DFT results

Crystal; System; Method; Remark; Result
atomic H adsorbed on fluorinated α-Al2O3(1-102), with 8.2 terminal F and 8.2 bridging F per nm²; coverage of 0.82 × 10¹⁴ cm⁻²; HSE06-D3//r²SCAN+rVV10; "not checked against measurements; the surface is metastable, as it has a lower form"; "adsorption energy (negative if bound) -0.02 eV; adsorption energy (against half a free H2 molecule) 2.25 eV"
CH₃ precursor or reactant on a fluorinated monoclinic HfO₂(1̄11) surface with 18.3 fluorine atoms per nm²; coverage 0.76 × 10¹⁴ cm⁻², molecular state; ωB97M-V//r²SCAN+rVV10; "not checked against measurements; the surface is metastable, as it has a lower form"; adsorption energy (negative if bound) -0.33 eV
CF₂ on θ-TaN(0001) with a full NH layer in place of the next N layer; coverage 1.12 × 10¹⁴ cm⁻², molecular state; r²SCAN+rVV10; "not checked against measurements; an idealized termination; at best metastable, as a reacted form is lower in r2SCAN+rVV10; a bond of the surface opens"; adsorption energy (negative if bound) -2.06 eV
borazine adsorbed on α-cristobalite SiO2(101) with 4.9 single silanols per nm²; coverage 0.61 × 10¹⁴ cm⁻², molecular state; RPBE-D3//r²SCAN+rVV10; the same calculation in r2SCAN+rVV10 missed its lab check; adsorption energy (negative if bound) -0.50 eV